DFT results

## AuSiTe (Pbcn), treated as non-magnetic
r2SCAN+rVV10 results
calculated Eg (direct): 1.23 eV

## Sr₂YSnN₃ (Pnma)
r2SCAN meta-GGA results
calculated Eg (direct): 1.64 eV

## MnAl₂VSe₅ (Pm)
HSE06 hybrid DFT results
calculated Eg (direct): 1.48 eV

## Ag₂NiF₄ (Pbam)
HSE06 hybrid DFT results
calculated Eg (direct): 2.96 eV
density: 6.00 g/cc
energy relative to the most stable decomposition products: -4 meV atom⁻¹

## Fe₅Ru₃O₁₅ (P6₃22)
r2SCAN+U results
calculated Eg (direct): 0.59 eV

## MnGeTeO₆ (P3̄1c)
HSE06+D3 results
calculated Eg (direct): 3.46 eV
density: 5.88 g/cc

## B₂S₃ (P1)
HSE06 hybrid DFT results
calculated Eg (direct): 3.77 eV

## Tl₅Te₂I (I4/mcm)
HSE06 hybrid DFT results
calculated Eg (direct): 0.71 eV

## NiSnSb₂S₆ (P2₁/c)
r2SCAN+rVV10 results
calculated Eg (direct): 0.93 eV

## MnRuO₃(SO₄) (P1̄)
HSE06+D3 results
calculated Eg (direct): 1.14 eV
density: 4.29 g/cc

## Lu₂O₃ (C2/m)
r2SCAN meta-GGA results
calculated Eg (direct): 4.24 eV
experiment: Lu2O3 (Ia-3): band gap 5.5 eV

## CaY₂Te₄ (Fd3̄m)
HSE06 hybrid DFT results
calculated Eg (direct): 2.32 eV